First-principles data

Calculations on the O atom (of those within 4 Å) whose 1s level changes most at an O vacancy (charge +2) in a-In-Ga-O (cation ratio In:Ga = 1:5) with DFT-r2SCAN (remark: such values missed their lab check; a learned potential made the glass; some sites aren't minima in HSE06; most sites include a lasting rearrangement of the glass) yield a site-averaged magnitude of C_Q for ¹⁷O (38 sites) of 5.26 MHz, an unsigned ¹⁷O QCC (C_Q), min. over 38 sites of 2.36 MHz, a largest absolute ¹⁷O quadrupole coupling constant C_Q among 38 sites of 7.53 MHz, a ¹⁷O C_Q magnitude std. dev. (1σ, 38 sites) of 1.25 MHz, a ¹⁷O NQCC magnitude abs(C_Q), averaged over the 4 sites where it is bonded to 2 Ga of 5.25 MHz and a ¹⁷O NQCC magnitude abs(C_Q), averaged over the 20 sites where it is bonded to 3 Ga of 5.57 MHz.